Compound; Space group; Case; Functional; Remark; Result; measured
chalcopyrite ZnGeAs2; -; +2.4% biaxial strain in the (110) plane; r2SCAN meta-GGA; -; computed E_g 0.28 eV; unstrained ZnGeAs2 (chalcopyrite, I-42d): band gap 1.15 eV (at Γ)
hexagonal NbRu4Mo; #187; on the lattice of NbW4Mo; r2SCAN meta-GGA; -; computed E_g 0.00 eV; -
InGaNSb; Pmn21; -; r2SCAN+SOC; -; E_f 0.00 eV/atom; -
orthorhombic CaCu2SiS2Se2; #42; -; r2SCAN meta-GGA; -; Debye characteristic temperature from elastic data 289.8 K; -
tetragonal BaMoSe4; #88; -; GW (G0W0 from HSE06); -; computed E_g 1.78 eV; -
hexagonal ScCuSn; #186; -; HSE06 hybrid DFT; -; density of states within about 0.2 eV of the Fermi energy 0.125 states/eV per atom; -
CsRbTe; P42/mmc; -; DFT-LDA; -; "hole conductivity effective mass (directional harmonic mean) 1.822 m₀; G_VRH 3.71 GPa; Young's modulus (Voigt–Reuss–Hill average) 10.39 GPa; ν (Hill average) 0.401; longitudinal sound velocity v_l (polycrystalline) 2.405 km s⁻¹"; -
tetragonal ordered Cd0.5Hg0.5Se; #122; -; HISS; -; computed lowest direct band-gap energy E_dir 0.979 eV; -
tetragonal ordered Ge0.2Si0.8; #119; -; MS1; -; average volume per atom 20.6 Å^3/atom; -
tetragonal ordered Sc0.25In0.25Al0.5N; #82; -; PET-OMAD-S (machine-learned potential); without LO-TO splitting; maximum zone-center phonon frequency (no LO-TO splitting) 665 cm^-1; -
rhombohedral KRhSe2; #160; -1.5% biaxial strain in the (0001) plane; HSE12; without LO-TO splitting; maximum zone-center phonon frequency (no LO-TO splitting) 259 cm^-1; -
Sc2TeS; R3m; -1% biaxial strain in the (11-20) plane; DFT (PBEsol); doubtful: the average over energy may be far from the value at the Fermi level itself, and can even change the other way; density of states within about 0.2 eV of the Fermi energy 0.200 states/eV per atom; -